Simulation summary

formula	space group	case	method	result
CuSn2Sb3	Cc	at 4 GPa	r²SCAN	maximum first-shell bond length around antimony 2.811 angstrom; relative volume change -6.690 %
SbAs3Se6	P21/m	+0.8% uniaxial strain along [100]	HSE06+D3	maximum first-shell bond length around antimony 2.657 angstrom; average lateral strain -0.286 %
RuSb	Pnma	+2.4% biaxial strain in the (010) plane	r²SCAN	maximum first-shell bond length around antimony 2.745 angstrom; strain perpendicular to the (010) plane -4.240 %
Sr4Pd8Bi3Sb	Fmm2	-1.5% biaxial strain in the (010) plane	r²SCAN	maximum first-shell bond length around antimony 2.710 angstrom; strain perpendicular to the (010) plane 1.494 %